First-principles data

N on O's site with added H near the interface of amorphous Al2O3 on amorphous InGaZnO4, 2.7 Å into the amorphous InGaZnO4 from interface 2 | DFT-HSE06 (remark: one site in one model; a metastable level; the glass itself may hold the carrier; this method missed its lab check) | transition level above valence band of amorphous InGaZnO4 (+1/0): 0.94 eV
beta-silicon nitride, Ag_{i} defect, in its lowest form at each charge | DFT-HSE06 (remark: the supercell may bias an open shell's anisotropy; not checked against measurements) | slope of the formation energy with tensile biaxial strain in the (001) plane (charge 0): -181 meV/% | slope of the formation energy with tensile strain under uniaxial stress along [100] (charge 0): -52 meV/%
coincidence interface of Si-terminated NiSi2(111) with O-terminated α-quartz SiO2(0001), matched at 7:4 surface cells, rotated by 19.1°, SiO2 strained by 2.4% and 2.4% | r2SCAN+rVV10 (remark: the same calculation in r2SCAN missed its lab check; an idealized interface; a lower structure may exist; the partner has distorted; the bare oxygen-rich face may have a lower form) | work of adhesion: 5.18 J/m² | work of separation (each face keeping its interfacial atoms): 5.90 J/m²
bare Cu(111), reaction [C4H9S]* + HfCl4 → Cl* + [C4H9S]HfCl3 at a full inhibitor layer of butanethiol (bound by BuSH → C4H9S* + ½ H2; 6.1 per nm²), less one molecule per cell,, 1.48 nm² cell | optB88-vdW//r2SCAN+rVV10 (remark: not checked against measurements; the separated products may be too high) | reaction energy (from the separated reactants to the separated products): 0.85 eV
4H-SiC (P63mc), vacancy of C next to a vacancy of C, on the hexagonal site of C and the quasi-cubic site of C, net spin 0 μB at charge +2 and 1 μB at charge +1 | DFT-r2SCAN (remark: this method missed its lab check) | transition level above valence band (+2/+1): 0.86 eV | transition level below conduction band (+2/+1): 1.75 eV
amorphous In-Zn-O with In:Zn = 2:1, Zn atom (bonded to 4 O; 3.87 Å from the defect) at an O vacancy (charge 0; the missing O was bonded to 2 In and 2 Zn; nearest metals In at 1.7 Å, Zn at 2.2 Å, In at 2.4 Å, Zn at 2.6 Å and Zn at 3.3 Å) | LAK on r2SCAN geometries (remark: such values missed their lab check; a learned potential made the glass) | quadrupole coupling C_Q of ⁶⁷Zn: 22.4 MHz
B substituting for Si at the (101) twin boundary in MnP-type NiSi, one solute atom per 1.01 nm² | DFT-r2SCAN (remark: not checked against measurements) | segregation energy from a substitutional site in bulk NiSi (negative if bound) (most stable site): -0.17 eV
a-InGaZnO (In:Ga:Zn = 4:1:1), O atom (bonded to 3 In and 1 Zn; 3.45 Å from the defect) at an O vacancy holding two H (charge +2; as one H on metal and a hydroxyl; the missing O was bonded to 2 In, 1 Ga and 1 Zn; nearest metals In at 1.6 Å, Ga at 2.4 Å, In at 2.5 Å, Zn at 2.8 Å and In at 3.7 Å) | HSE06 on r2SCAN geometries (remark: such values missed their lab check; a learned potential made the glass; the sign means little, as η is near 1) | quadrupole coupling C_Q of ¹⁷O: -1.53 MHz
wurtzite aluminum nitride (P63mc), Cl_{N} defect | DFT-r2SCAN (remark: this charge state isn't settled; may be far off, from a poor partition) | Bader charge of the Cl atom (defect charge +2): -0.99 e | Bader charge of the Cl atom (defect charge 0): -1.16 e | Bader charge of the Cl atom (defect charge -1): -1.19 e
the aqueous cleavage of the Si-O bond of Si(OH)3-OSiF3 (a cluster model of SiO2) by OH⁻, 3 further explicit waters, etchant at 1 mol/L, associative path | ωB97M-V/SMD//B3LYP-D4 (remark: this method missed its lab check) | Gibbs energy barrier at 25 °C (largest rise from the reactants or any minimum reached first): 52.3 kJ/mol | log10 of the Eyring rate per bond in s⁻¹ (25 °C, 1 mol/L of etchant): 3.6 | log10 of the second-order Eyring rate constant per bond in L mol⁻¹ s⁻¹ (25 °C, dilute limit): 8.2
HfO2 (P42/nmc), interstitial Li | DFT-HSE06 (remark: the carriers may be the host's own; a lower state may be missing; a further charge may be stable; this method missed its lab check) | only stable charge: 1 e
reaction MoHCp(CO)2* → MoCp(CO)2* + H* on Mo(110) | rev-vdW-DF2 (remark: this method puts whole depositions too far uphill) | reaction energy (each species adsorbed separately): -0.35 eV
wurtzite GaN (P63mc), Ge on Ga's site next to P on N's site, charge +1, atom: Ge with 3 N at 1.88 Å and 1 P at 2.18 Å, part of the defect | HSE06 ΔSCF on r2SCAN geometries (remark: such values missed their lab check) | core-level Ge 2p binding-energy shift (relative to Ge on Ga's site at charge +1): -0.31 eV
O2(a) → 2 O(a) step on a RuAl(100) slab with Al termination | r2SCAN+rVV10//rev-vdW-DF2 (remark: the same calculation in rev-vdW-DF2 missed its lab check; it probably has a faster way to split; the saddle is mainly another motion than the bond's breaking) | activation barrier from the adsorbed reactant: 0.07 eV | energy of the transition state relative to the gas-phase reactant: -3.12 eV
gas-phase dissociative electron attachment e⁻ + Cu(OMe)2 → Cu(OMe) + OCH3⁻ | ωB97M-V//ωB97X-D3(BJ) (remark: not checked against measurements; the double hybrid and the other functionals disagree) | thermochemical threshold energy at 0 K: 1.00 eV
Ca-substituted polar orthorhombic ZrO2 with Ca on 6.25% of cation sites and 3.12% of the O sites vacant to compensate it, stress-free, one quasi-random Zr30Ca2O62 cell | DFT-r2SCAN (remark: not checked against measurements; the polar phase is strongly distorted) | mean optical permittivity: 4.90